Simulation summary

formula  case  functional  remark  initial-state Al 2p core-level binding energy shift relative to the pristine crystal for an atom 4.6 Å from the defect center [eV]
AlN  pair made of a lithium dopant on an aluminum site and a silicon dopant on an aluminum site (Li_Al–Si_Al), net charge -1 e  r2SCAN  such values missed their lab check, which had only other elements  -0.83